First-principles data

BaRuN3 (Pmc21)
functional: DFT (r2SCAN)
density: 5.093 g/cm³
mean distance to the nearest neighbour: 1.772 Å
lattice constant a: 4.042 Å
lattice constant b: 7.485 Å
lattice constant c: 6.045 Å
mean distance from the Ru site to its 3 nearest neighbours: 1.851 Å

monoclinic Sc6YInAl4N12 (#8)
functional: DFT (r2SCAN)
density: 3.856 g/cm³
mean distance to the nearest neighbour: 2.002 Å
lattice constant a: 32.74 Å
lattice constant b: 3.407 Å
lattice constant c: 5.882 Å
β of the conventional cell: 100.3 °

tetragonal ZrCo2Al (#123), P4/mmm ordering, 33% unlike pairs
functional: DFT-PBEsol
density: 7.244 g/cm³
mean distance to the nearest neighbour: 2.578 Å

tetragonal WRhNiAg (#99)
functional: DFT-PBEsol
density: 13.50 g/cm³
mean distance to the nearest neighbour: 2.600 Å
lattice constant a: 2.666 Å
lattice constant c: 7.844 Å
mean distance from the W site to its 12 nearest neighbours: 2.722 Å

Ta2MoO8 (Cmm2)
functional: DFT (r2SCAN)
density: 6.377 g/cm³
mean distance to the nearest neighbour: 1.877 Å
lattice constant a: 3.792 Å
lattice constant b: 20.64 Å
lattice constant c: 3.898 Å
mean distance from the Ta site to its 5 nearest neighbours: 1.951 Å

tetragonal MgHg7Te8 (#121)
functional: DFT (r2SCAN)
density: 7.192 g/cm³
mean distance to the nearest neighbour: 2.831 Å
lattice constant a: 6.565 Å
lattice constant c: 26.24 Å
mean distance from the Hg site to its 4 nearest neighbours: 2.848 Å

tetragonal Ca3AsClBr2 (#123)
functional: DFT (r2SCAN)
density: 3.201 g/cm³
mean distance to the nearest neighbour: 2.918 Å
lattice constant a: 5.836 Å
lattice constant c: 5.946 Å
mean distance from the Ca site to its 6 nearest neighbours: 2.937 Å

orthorhombic Ga2Al3PAs4 (#44)
functional: DFT (r2SCAN)
density: 4.101 g/cm³
mean distance to the nearest neighbour: 2.431 Å
lattice constant a: 3.983 Å
lattice constant b: 3.983 Å
lattice constant c: 28.13 Å
mean distance from the Ga site to its 4 nearest neighbours: 2.438 Å

BaBi2O4 (Fd-3m)
functional: DFT (r2SCAN)
density: 7.491 g/cm³
mean distance to the nearest neighbour: 2.437 Å
lattice constant a: 10.32 Å
mean distance from the Bi site to its 6 nearest neighbours: 2.421 Å

orthorhombic Ba2TaNbO7 (#38)
functional: DFT (r2SCAN)
density: 6.760 g/cm³
mean distance to the nearest neighbour: 2.065 Å
lattice constant a: 5.891 Å
lattice constant b: 4.049 Å
lattice constant c: 27.21 Å
mean distance from the Ba site to its first shell of neighbours: 2.794 Å

orthorhombic CaMg2CdTe3Se (#42)
functional: hybrid DFT (HSE06)
density: 5.081 g/cm³
mean distance to the nearest neighbour: 2.889 Å

monoclinic Ag2CuAu9 (#12)
functional: DFT-PBEsol
density: 17.18 g/cm³
mean distance to the nearest neighbour: 2.817 Å
lattice constant a: 13.96 Å
lattice constant b: 5.769 Å
lattice constant c: 4.924 Å
β of the conventional cell: 90.32 °

monoclinic BaBiAlS4 (#12)
functional: DFT (r2SCAN)
density: 4.053 g/cm³
mean distance to the nearest neighbour: 2.385 Å
lattice constant a: 15.80 Å
lattice constant b: 6.815 Å
lattice constant c: 8.254 Å
β of the conventional cell: 112.4 °

hexagonal NbW3Se6Te2 (#187)
functional: r2SCAN+D3(BJ)
density: 8.671 g/cm³
mean distance to the nearest neighbour: 2.601 Å
lattice constant a: 3.354 Å
lattice constant c: 27.00 Å
mean distance from the Nb site to its 6 nearest neighbours: 2.778 Å

cubic LiAu2 (#227)
functional: DFT-PBEsol
density: 11.83 g/cm³
mean distance to the nearest neighbour: 2.865 Å
lattice constant a: 7.663 Å

tetragonal Y4TiSb5 (#87)
functional: DFT (r2SCAN)
density: 5.966 g/cm³
mean distance to the nearest neighbour: 2.958 Å
lattice constant a: 9.601 Å
lattice constant c: 6.113 Å
mean distance from the Ti site to its 6 nearest neighbours: 2.939 Å

orthorhombic STe2 (#42)
functional: rev-vdW-DF2
density: 5.215 g/cm³
mean distance to the nearest neighbour: 2.495 Å
lattice constant a: 5.582 Å
lattice constant b: 10.43 Å
lattice constant c: 6.283 Å
mean distance from the Te site to its first shell of neighbours: 2.495 Å

monoclinic Ni3S4 (#12)
functional: DFT (r2SCAN)
density: 5.039 g/cm³
mean distance to the nearest neighbour: 2.276 Å
lattice constant a: 11.67 Å
lattice constant b: 3.408 Å
lattice constant c: 5.774 Å
β of the conventional cell: 119.1 °
measured: Ni3S4 (polydymite, Fd-3m): density 4.828 g/cm³ (calculated from cell constant and ideal composition, X-ray cell)

tetragonal Gd2CoAl4Sn2 (#139)
functional: DFT-PBEsol
density: 6.586 g/cm³
mean distance to the nearest neighbour: 2.703 Å
lattice constant a: 4.260 Å
lattice constant c: 19.97 Å
mean distance from the Sn site to its 9 nearest neighbours: 3.002 Å

orthorhombic Ba7Y3S2 (#65)
functional: DFT-PBEsol
density: 4.081 g/cm³
mean distance to the nearest neighbour: 3.234 Å
lattice constant a: 6.030 Å
lattice constant b: 28.67 Å
lattice constant c: 6.083 Å
mean distance from the S site to its 6 nearest neighbours: 3.026 Å

La3TiO (Pm-3m)
functional: DFT-PBEsol
density: 6.537 g/cm³
mean distance to the nearest neighbour: 2.686 Å
lattice constant a: 4.961 Å
mean distance from the La site to its 2 nearest neighbours: 2.480 Å

tetragonal Sn5S2SeTe2 (#107)
functional: DFT (r2SCAN)
density: 5.639 g/cm³
mean distance to the nearest neighbour: 2.811 Å
lattice constant a: 4.320 Å
lattice constant c: 31.30 Å
mean distance from the Sn site to its first shell of neighbours: 3.015 Å

tetragonal LuLi4 (#87)
functional: DFT (r2SCAN)
density: 3.077 g/cm³
mean distance to the nearest neighbour: 2.975 Å
lattice constant a: 8.128 Å
lattice constant c: 3.312 Å
mean distance from the Li site to its 12 nearest neighbours: 3.141 Å

tetragonal La5Ag4Cd (#123)
functional: DFT (r2SCAN)
density: 7.277 g/cm³
mean distance to the nearest neighbour: 3.311 Å
lattice constant a: 3.824 Å
lattice constant c: 19.32 Å
mean distance from the Cd site to its 8 nearest neighbours: 3.389 Å

tetragonal Hf6ZrTiO2 (#123)
functional: DFT (r2SCAN)
density: 11.55 g/cm³
mean distance to the nearest neighbour: 2.413 Å
lattice constant a: 4.465 Å
lattice constant c: 8.955 Å
mean distance from the O site to its 6 nearest neighbours: 2.235 Å

Sc2MnCdC (P4/mmm)
functional: DFT-PBEsol
remark: not the ground state; doubtful
density: 5.765 g/cm³
mean distance to the nearest neighbour: 2.246 Å
lattice constant a: 4.569 Å
lattice constant c: 3.715 Å
mean distance from the Cd site to its 12 nearest neighbours: 3.040 Å

tetragonal ZrAgGe (#139)
functional: DFT (r2SCAN)
density: 8.142 g/cm³
mean distance to the nearest neighbour: 2.744 Å
lattice constant a: 3.906 Å
lattice constant c: 14.53 Å
mean distance from the Ag site to its 12 nearest neighbours: 2.917 Å

rhombohedral Hg2Mg3Te5 (#160)
functional: hybrid DFT (HSE06)
density: 5.375 g/cm³
mean distance to the nearest neighbour: 2.808 Å
lattice constant a: 4.609 Å
lattice constant c: 56.03 Å
mean distance from the Mg site to its 4 nearest neighbours: 2.802 Å

orthorhombic MnFe5PtCo (#38)
functional: DFT-PBEsol
density: 10.33 g/cm³
mean distance to the nearest neighbour: 2.440 Å
lattice constant a: 2.841 Å
lattice constant b: 8.171 Å
lattice constant c: 8.148 Å
mean distance from the Co site to its 14 nearest neighbours: 2.607 Å

hexagonal Nb2Mn3Au (#194)
functional: DFT (r2SCAN)
density: 10.81 g/cm³
mean distance to the nearest neighbour: 2.476 Å
lattice constant a: 4.824 Å
lattice constant c: 8.348 Å
mean distance from the Au site to its 12 nearest neighbours: 2.714 Å

monoclinic Cd3Sn3S4Se2 (#12)
functional: DFT-PBEsol
density: 5.971 g/cm³
mean distance to the nearest neighbour: 2.759 Å
lattice constant a: 17.38 Å
lattice constant b: 4.027 Å
lattice constant c: 7.961 Å
β of the conventional cell: 102.1 °

orthorhombic Sc2MnTeO8 (#65), AFM stacking of FM (001) layers
functional: DFT (r2SCAN)
density: 4.918 g/cm³
mean distance to the nearest neighbour: 1.926 Å